When an In atom (bonded to 6 O; 3.98 Å from the defect) at an O vacancy holding two H (charge +2; as one H on metal and a hydroxyl; the missing O was bonded to 2 In and 2 Zn; nearest metals Zn at 1.7 Å, Zn at 1.9 Å, In at 2.9 Å, In at 3.4 Å and Ga at 3.5 Å) in amorphous InGaZnO4 (cooled at 270 K/ps) is calculated with LAK on r2SCAN geometries (remark: such values missed their lab check, which had only other elements; a learned potential made the glass; includes a lasting rearrangement of the glass), the QCC C_Q for In-115 is 264 MHz.